Calculations on the junction between β-In0.25Al0.75GaO3 and β-Ga1.5Al0.5O3, strained to β-In0.25Al0.75GaO3 (010) with a dielectric-dependent hybrid+SOC yield an electron barrier from β-In0.25Al0.75GaO3 into β-Ga1.5Al0.5O3 of -0.047 eV, a calculated bandgap of β-In0.25Al0.75GaO3 of 5.548 eV and a calculated bandgap of β-Ga1.5Al0.5O3 of 5.452 eV.
Calculations on the junction between LaScO₃ and AgSb₀.₇₅Ta₀.₂₅O₃, strained to KTaO₃ (001) with a dielectric-dependent hybrid+SOC (remark: this method failed a lab check: barrier for electrons) yield an electron barrier from LaScO3 into AgSb0.75Ta0.25O3 of -3.803 eV.
With HSE06+SOC, we obtain for the junction between MgTe₀.₂₅S₀.₇₅ and Zn₀.₇₅Hg₀.₂₅Se, strained to InP (001) an electron barrier from MgTe0.25S0.75 into Zn0.75Hg0.25Se of -1.236 eV, a hole barrier from MgTe0.25S0.75 into Zn0.75Hg0.25Se of -0.482 eV, a calculated bandgap of MgTe0.25S0.75 of 3.087 eV and a calculated bandgap of Zn0.75Hg0.25Se of 1.369 eV.
With HSE06+SOC, we obtain for the junction between GaN and Ga₀.₅Al₀.₅N, strained to ZnO (101̄0) an electron barrier from GaN into Ga0.5Al0.5N of 0.476 eV, a calculated bandgap of GaN of 3.047 eV and a calculated bandgap of Ga0.5Al0.5N of 3.785 eV.
With a dielectric-dependent hybrid+SOC, we obtain for the junction between KSb0.75Nb0.25O3 and Ag0.5Na0.5NbO3, strained to KSb0.75Nb0.25O3 (001) (remark: this method failed a lab check: barrier for electrons) an electron barrier from KSb0.75Nb0.25O3 into Ag0.5Na0.5NbO3 of 0.366 eV.
With HSE06+SOC, we obtain for Si/Si0.09375Ge0.90625 on Si(001) an electron barrier from Si into Si₀.₀₉₃₇₅Ge₀.₉₀₆₂₅ of 0.343 eV, a hole barrier from Si into Si₀.₀₉₃₇₅Ge₀.₉₀₆₂₅ of -0.953 eV, a calculated bandgap of Si of 1.123 eV and a calculated bandgap of Si₀.₀₉₃₇₅Ge₀.₉₀₆₂₅ of 0.513 eV.
With HSE06+SOC, we obtain for Al0.25Ga0.75As0.875Sb0.125/In0.125Ga0.875As on GaAs(001) an electron barrier from Al₀.₂₅Ga₀.₇₅As₀.₈₇₅Sb₀.₁₂₅ into In₀.₁₂₅Ga₀.₈₇₅As of -0.363 eV, a hole barrier from Al₀.₂₅Ga₀.₇₅As₀.₈₇₅Sb₀.₁₂₅ into In₀.₁₂₅Ga₀.₈₇₅As of 0.028 eV, a calculated bandgap of Al₀.₂₅Ga₀.₇₅As₀.₈₇₅Sb₀.₁₂₅ of 1.424 eV and a calculated bandgap of In₀.₁₂₅Ga₀.₈₇₅As of 1.089 eV.
With a dielectric-dependent hybrid+SOC, we obtain for NaNbO3/Ca0.5Pb0.5SnO3 on SrTiO3(001) (remark: this method failed a lab check: barrier for electrons) an electron barrier from NaNbO₃ into Ca₀.₅Pb₀.₅SnO₃ of 1.051 eV.
Calculations on In0.0625Ga0.9375Sb/Al0.4375Ga0.5625Sb on GaSb(001) with HSE06+SOC yield an electron barrier from In₀.₀₆₂₅Ga₀.₉₃₇₅Sb into Al₀.₄₃₇₅Ga₀.₅₆₂₅Sb of 0.404 eV, a hole barrier from In₀.₀₆₂₅Ga₀.₉₃₇₅Sb into Al₀.₄₃₇₅Ga₀.₅₆₂₅Sb of 0.216 eV, a calculated bandgap of In₀.₀₆₂₅Ga₀.₉₃₇₅Sb of 0.499 eV and a calculated bandgap of Al₀.₄₃₇₅Ga₀.₅₆₂₅Sb of 1.120 eV.
With HSE06+SOC, we obtain for the junction between Ga₀.₈₇₅Al₀.₁₂₅N and Al₀.₉₃₇₅In₀.₀₆₂₅N, strained to GaN (0001) an electron barrier from Ga0.875Al0.125N into Al0.9375In0.0625N of 0.826 eV, a calculated bandgap of Ga0.875Al0.125N of 3.466 eV and a calculated bandgap of Al0.9375In0.0625N of 4.718 eV.
Calculations on the junction between Al0.8125In0.1875Sb and In0.9375Ga0.0625As0.25Sb0.75, strained to Al0.8125In0.1875Sb (001) with HSE06+SOC (remark: a layer has next to no gap) yield an electron barrier from Al0.8125In0.1875Sb into In0.9375Ga0.0625As0.25Sb0.75 of -1.099 eV, a hole barrier from Al0.8125In0.1875Sb into In0.9375Ga0.0625As0.25Sb0.75 of -0.364 eV, a calculated bandgap of Al0.8125In0.1875Sb of 1.482 eV and a calculated bandgap of In₀.₉₃₇₅Ga₀.₀₆₂₅As₀.₂₅Sb₀.₇₅ of 0.019 eV.
Calculations on the junction between Al₀.₃₇₅In₀.₆₂₅P and Al₀.₂₅Ga₀.₇₅As₀.₇₅P₀.₂₅, strained to AlP₀.₆₂₅Sb₀.₃₇₅ (001) with HSE06+SOC yield an electron barrier from Al0.375In0.625P into Al0.25Ga0.75As0.75P0.25 of -0.129 eV, a hole barrier from Al0.375In0.625P into Al0.25Ga0.75As0.75P0.25 of -0.499 eV, a calculated bandgap of Al0.375In0.625P of 2.242 eV and a calculated bandgap of Al₀.₂₅Ga₀.₇₅As₀.₇₅P₀.₂₅ of 1.613 eV.